First-principles data

We ran transition-state theory on RPBE with r2SCAN+rVV10's prefactor on a single Cu adatom at an In-substituted B-type step of Cu(111), with every second edge atom replaced by In (remark: the same calculation in r2SCAN+rVV10 missed its lab check on barriers; the adatom is metastable, as it's lower once it enters or rearranges the surface; the added element's arrangement is assumed; the prefactor is assumed, and may be tenfold off) and found that its rate per path of descending the step by exchange (25 °C) is 7.9e+10 s⁻¹.